Computed values

Crystal & System & Method & Remark & Result \\
\hline
Zr_Ru in RuAl(100) (Al-terminated, site depth 1.3 Å) & - & RPBE on rescaled rev-vdW-DF2 geometries & the same calculation in rev-vdW-DF2 missed its lab check on pure metals & substitution energy of Zr for Ru relative to bulk Zr and bulk Ru 1.25 eV; energy of the impurity at this site relative to the same kind of site 4.3 Å deep (negative means more stable here) 1.00 eV \\
H_Al in Al$_{3}$Ta(110) (Al termination, depth 5.3 Å) & H sits at the side of the vacancy, whose formation is included & BEEF-vdW on rescaled rev-vdW-DF2 geometries & the same calculation in rev-vdW-DF2 missed its lab check on pure metals & substitution energy (H taken from gaseous ½ H2, Al returned to solid Al) 2.55 eV \\
single Si-for-Ni substitution 2.1 Å under the mixed Al–Ni termination of NiAl(110) & - & rev-vdW-DF2 & this method missed its lab check on pure metals & Si_Ni defect formation energy (μ_Si from solid Si, μ_Ni from ferromagnetic bulk Ni) 1.57 eV; energy of the impurity at this site relative to the same kind of site 4.2 Å deep (negative means more stable here) -0.60 eV \\
one zinc atom incorporated on the nickel sublattice of NiSi at 5.0 Å below the Ni/Si-terminated (010) face & lattice parameters b < a < c & rev-vdW-DF2 & this method missed its lab check on pure metals & Zn_Ni defect formation energy (μ_Zn from solid Zn, μ_Ni from ferromagnetic bulk Ni) 2.07 eV \\